Simulation summary

HSE12s run on CaF6Pd (Fm-3m) finished: bulk modulus B0 = 62 GPa
HSE run on ordered Cd0.5Hg0.5S (R3m), at 6 GPa finished: mean atomic volume = 23.7 Å3/atom
PET-OMat-S (machine-learned potential) run on GeIrPd3Si3 (R3) finished: formation energy = -0.38 eV/atom
BEEF-vdW run on CuMgSrZn (R3m) finished: formation energy = -0.15 eV/atom